Q: What does r2SCAN give for orthorhombic barium dihydride (remark: doubtful: it includes the strain energy of another functional's geometry)?
A: The formation energy is -0.61 eV per atom.
Measurements on BaH2 (Pnma) find a formation enthalpy of -40.9 kcal/mol (298 K).

Q: What does PET-OMat-S (machine-learned potential) give for RuCoSi in P-62m, hexagonal?
A: The formation energy is -0.28 eV per atom.